LaLiIn5 (P4/mmm); DFT (r2SCAN); N(E) within ~0.2 eV of E_F 0.389 states/eV per atom; G_VRH 26.62 GPa; polycrystalline Young's modulus (Hill) 66.99 GPa; elastic modulus C11 81.03 GPa; elastic modulus C12 17.51 GPa; elastic modulus C13 33.42 GPa
C5H3ClN2O2 (P1, triclinic), P = 4 GPa; HSE06+D3; computed direct gap E_g,dir 3.644 eV; median optical excitation energy 8.825 eV
Mo2 Ru1 Ti2 (I4/mmm, tetragonal), uniaxially strained by +2.4% along [100], zero transverse strain; DFT (LDA); N(E) within ~0.2 eV of E_F 0.514 states/eV per atom
Fe4 Ge2 Ir1 Ni1 (P-4m2, tetragonal); rVV10; magnetic moment per atom 1.15 Bohr magnetons per atom
SrGeV2O8 (P-3); optB88-vdW; computed direct gap E_g,dir 3.263 eV
V3Ga (P63/mmc), on the lattice of V3Sn; HISS; magnetic moment per atom 1.20 Bohr magnetons per atom
Fe7Pt3PdNi3 (P4mm); PET-OMat-S (machine-learned potential); volume 12.6 Å³ per atom
Cd1 F6 Mg1 Rb2 (Fm-3m, cubic), (001) biaxial strain, ε = +1%; HLE16; computed E_gap 6.95 eV
S1 Zn1 (P3m1, trigonal); DFT (r2SCAN); computed E_gap 2.74 eV [experiment: S1 Zn1 (sphalerite, F-43m): band gap = 3.6 eV]
Ag2 Al8 Ni2 Ru1 W3 (Fmmm, orthorhombic), constrained to the RuW3Ni2Cu2Al8 lattice; DFT (r2SCAN); N(E) within ~0.4 eV of E_F 0.409 states/eV per atom; G_VRH 83.86 GPa; polycrystalline Young's modulus (Hill) 221.6 GPa; ν_H 0.321; longitudinal sound velocity v_l (polycrystalline) 5.897 km s⁻¹; polycrystalline transverse sound velocity 3.026 km s⁻¹
Be1 Mn3 Te4 (P-4m2, tetragonal); SevenNet-0 (machine-learned potential) (remark: not the ground state); G_VRH 11.02 GPa; polycrystalline Young's modulus (Hill) 30.38 GPa; elastic modulus C11 59.41 GPa; elastic modulus C12 26.46 GPa; elastic modulus C13 37.22 GPa; elastic modulus C33 57.16 GPa
C18H12P4 (P-1); HLE17; computed direct gap E_g,dir 1.149 eV
Ca3HgO (Pm-3m); DFT (LDA); N(E) within ~0.2 eV of E_F 0.663 states/eV per atom; elastic modulus C44 44.92 GPa
MgMnCoPt (P-42m); DFT (r2SCAN); N(E) within ~0.4 eV of E_F 0.621 states/eV per atom; spin polarization ratio near the Fermi energy -37.60 %; highest zone-center phonon frequency of the computed cell 342.0 cm^-1; maximum atom-resolved spin moment 3.736 μB; total-energy difference E − E(ordered F-43m) 15.09 meV/atom
Al2 As1 B1 N2 (P3m1, trigonal); DFT (PBEsol); formation energy from the elements -0.90 eV atom⁻¹
CuCr2S4 (I41/amd), -1% biaxial strain in the (001) plane; SevenNet-0 (machine-learned potential); energy relative to the unstrained structure 1.391 meV/atom; average of the two in-plane principal stresses (tension taken as positive) -1.312 GPa